Computed values

MgZnSi2O6 in R3, (2-1-13) surface / DFT (r2SCAN) / surface formation energy 1.3 J m-2
Mg7MoInSn7Sb16 in P1, (01-1) surface / r2SCAN+rVV10 / surface formation energy 0.5 J m-2